r²SCAN+rVV10 gives triclinic ZrBr₂ (zirconium bromide) in P1̄ a bulk modulus B0 of 27 GPa.

HSE06 hybrid DFT gives Na3V(CO3)(PO4) in P21/m a theoretical electronic band gap of 3.20 eV.

r²SCAN+rVV10 predicts that NaBa3NbS6 in R-3c has a Nb–S nearest-neighbor distance of 2.48 Å, a Na–S nearest-neighbor distance of 2.88 Å and a Ba–S nearest-neighbor distance of 3.16 Å.

r2SCAN meta-GGA gives orthorhombic intermetallic VW₂Mo₃ in Cmmm a V 3d partial density of states at the Fermi level per eV per V atom of 0.61, a W 5d partial density of states at the Fermi level per eV per W atom of 0.30 and a Mo 4d partial density of states at the Fermi level per eV per Mo atom of 0.34.

r2SCAN meta-GGA gives cubic intermetallic ZrRhZn₄ in F4̄3m a real part of the relative permittivity at 633 nm of 12 and an imaginary part of the dielectric constant at a wavelength of 633 nm of 33.

r²SCAN shifted to the HSE06 gap predicts that CuZn2AsO6 in C2/c has a theoretical energy difference ΔE (absorption onset minus band gap) of 0.11 eV, a direct optical absorption onset E_onset at 10 μm⁻¹ of 2.54 eV, an optical absorption coefficient for vertical transitions at a wavelength of 589 nm of 0.00 per μm and a photovoltaic efficiency limit of a 0.5 μm film from direct optical transitions of 11.6 %.

r2SCAN meta-GGA predicts that rhombohedral SrGa₂Sb₂O₇ in R32 has an absolute value of the nuclear quadrupole coupling constant of gallium of 2.70 MHz, a highest Ga NQR frequency of 1.35 MHz, a Vzz(Sb) of -34.3 ×10²¹ V/m², a Sb-site field-gradient asymmetry parameter of 0.00, an absolute value of the nuclear quadrupole coupling constant of antimony of 450 MHz and a highest Sb NQR frequency of 135 MHz.

r2SCAN meta-GGA gives the 121Sb Mössbauer spectrum of Sr2Pt4SbAs3 in P-4m2 a Sb isomer shift relative to InSb of 0.10 mm/s, an e²qQ for Sb of 6.36 mm/s, a Vzz(Sb) of -14.5 ×10²¹ V/m² and a Sb-site field-gradient asymmetry parameter of 0.00.

r²SCAN+rVV10 predicts that triclinic C₆H₄O₂N₂ in P1̄ has a number of 2p electrons per carbon atom in filled states of 2.7, a normalized first moment of the occupied C 2p projected density of states about the VBM of -5.08 eV, a number of 1s electrons per hydrogen atom in filled states of 0.7, a normalized first moment of the occupied H 1s projected density of states about the VBM of -5.93 eV, a number of 2p electrons per oxygen atom in filled states of 4.1 and a normalized first moment of the occupied O 2p projected density of states about the VBM of -5.02 eV.

r²SCAN+U predicts that rhombohedral Rb₂Nb₆VCl₁₈ (rubidium niobium vanadium chloride) in R3̄ has a magnetization M of 0.11 μ_B/atom.

r2SCAN meta-GGA gives RhOF in P21 a Rh–O nearest-neighbor distance of 1.92 Å and a Rh–F nearest-neighbor distance of 2.02 Å.

r2SCAN meta-GGA gives cubic intermetallic Sc₂RuAu in Fm3̄m a 400–700 nm absorption cross section per volume of a sphere in water in the small-particle limit of 20 μm²/μm³ and a 700–1350 nm absorption cross section per volume of a sphere in water in the small-particle limit of 6.8 μm²/μm³.